At the r2SCAN level, the Hf-Zr-Ni compound HfZrNi in Fddd shows a hyperbolic bandwidth of 0.00 eV and a ⟨ε2^inter⟩ (800–2500 nm) of 59.